DFT (LDA) run on HfNiAuSi2 [No. 119] finished: density of states within about 0.4 eV of the Fermi level = 0.358 states/eV per atom
hybrid DFT (HSE06) run on Y4CdPdAg2 [No. 123], 1/1 superlattice finished: density of states within about 0.4 eV of the Fermi level = 0.517 states/eV per atom
DFT (r2SCAN) run on CrWB8 [Pmn21], 2 + 2 superlattice finished: density of states within about 0.4 eV of the Fermi level = 0.112 states/eV per atom
optB88-vdW run on VSe2 [No. 160] finished: density of states within about 0.4 eV of the Fermi level = 0.565 states/eV per atom, spin polarisation near the Fermi level = -2.82 %, largest spin moment on one atom = 0.856 μB
DFT (r2SCAN) run on La2VWN4 [P4/mmm], 1 + 1 superlattice finished: density of states within about 0.4 eV of the Fermi level = 0.346 states/eV per atom
DFT (r2SCAN) run on ZrTiTa2V4Ge4 [No. 25], 1/1 superlattice finished: density of states within about 0.4 eV of the Fermi level = 0.463 states/eV per atom
DFT (PBEsol) run on Cs5KSbAs [P-6m2], 1 + 1 superlattice finished: density of states within about 0.4 eV of the Fermi level = 0.486 states/eV per atom
DFT (LDA) run on Mn2Rh2Co2AlGa [No. 115], 1/1 superlattice finished: density of states within about 0.4 eV of the Fermi level = 0.597 states/eV per atom, spin polarisation near the Fermi level = 74.44 %, shear modulus (Hill average) = 100.5 GPa, Young's modulus (Hill average) = 263.6 GPa, largest spin moment on one atom = 2.973 μB, magnetocrystalline anisotropy (positive for an easy axis) = 0.001 meV/atom
hybrid DFT (HSE06) run on La2FeRuAl6 [P4/mmm], 1 + 1 superlattice finished: density of states within about 0.4 eV of the Fermi level = 0.239 states/eV per atom
SCAN+rVV10 run on Zr2C [No. 164] finished: density of states within about 0.4 eV of the Fermi level = 0.742 states/eV per atom
rVV10 run on TaNbSe2S2 [No. 6], 2/2 superlattice finished: density of states within about 0.4 eV of the Fermi level = 0.525 states/eV per atom
hybrid DFT (HSE06) run on YNiPtB2C [Cmmm], 2 + 2 superlattice finished: density of states within about 0.4 eV of the Fermi level = 0.307 states/eV per atom